First-principles data

Q: What does r²SCAN give for a random substitutional alloy of Cu0.75Ag2.25PSe4 in Pmn2_1?
A: The mixing energy is 12.0 meV/atom, the interaction parameter is 0.170 eV per shared site, the density is 5.64 g/cm³ and the volume above Vegard's law is 0.4 %.

Task: estimate the r²SCAN result for a random substitutional alloy of Cu3As0.125Sb0.875Se4 in I-42m.
Answer: mixing energy 0.6 meV/atom, interaction parameter 0.047 eV per shared site, density 5.75 g/cm³ and volume above Vegard's law 0.0 %

Q: What does r2SCAN+U give for a random substitutional alloy of Ni0.75Sn0.25O in P1 (remark: The cell didn't keep the structure that is given, since its atoms moved up to 2.6 Å from their sites and it was strained by 18%, so its values are those of a distorted form)?
A: The mixing energy is 20.1 meV/atom, the interaction parameter is 0.215 eV per shared site, the density is 6.67 g/cm³ and the volume above Vegard's law is 11.2 %.

Q: What does r²SCAN give for a random alloy of Cu3VPO8 in P-1?
A: The mixing energy is 5.4 meV/atom, the interaction parameter is 0.140 eV per shared site, the net spin moment is 0.00 μB/atom, the density is 4.47 g/cm³ and the volume above Vegard's law is 0.0 %.

Q: What does r2SCAN+rVV10 give for a random alloy of ScSb0.233As0.767 in Fm-3m?
A: The mixing energy is 26.6 meV/atom, the interaction parameter is 0.298 eV per shared site, the density is 5.07 g/cm³ and the volume above Vegard's law is 0.2 %.

Q: What does r²SCAN give for a random substitutional alloy of Mo0.5Cr0.5P4 in C2/c?
A: The mixing energy is 17.0 meV/atom, the interaction parameter is 0.339 eV per shared site, the net spin moment is 0.00 μB/atom, the density is 4.15 g/cm³ and the volume above Vegard's law is -0.5 %.

Q: What does r²SCAN give for a random substitutional alloy of LaIn0.25Sc0.75O3 in Pnma?
A: The mixing energy is 0.9 meV/atom, the interaction parameter is 0.023 eV per shared site, the density is 6.13 g/cm³ and the volume above Vegard's law is 0.0 %.

Q: What does r²SCAN give for a random substitutional alloy of BaFe1.5Ir0.5P2 in I4/mmm?
A: The mixing energy is 12.7 meV/atom, the interaction parameter is 0.170 eV per shared site, the density is 6.54 g/cm³ and the volume above Vegard's law is -1.1 %.